Calculated properties

4H-SiC [P63mc], B on Si's site next to a vacancy of Si, on the hexagonal site of Si and the hexagonal site of Si, net spin 3 μB at charge -2 and 2 μB at charge -3, in a metastable form at charge -3 by HISS (remark: the spin is unsure; the pair isn't bound at some charges; such values missed their lab check) -> photoluminescence linewidth at 0 K for recombination of a valence-band hole with the defect in charge state -3 0.41 eV
gaseous RhH(PF3)3, name: hydridotris(trifluorophosphine)rhodium by ωB97M-V//ωB97X-D3(BJ) (remark: not checked against measurements) -> IP_vert 8.84 eV, IP_ad 8.31 eV, vertical electron affinity (VEA) 0.98 eV, adiabatic EA 1.94 eV, anion VDE 3.04 eV